Calculated properties

[r2SCAN, initial state alone] rhombohedral SrY3Pt2As4 (#160), element: As: average As 3d5/2 binding energy in the initial-state approximation = 39.74 eV, span of 3d5/2 core-level energies over all arsenic sites without final-state effects = 2.13 eV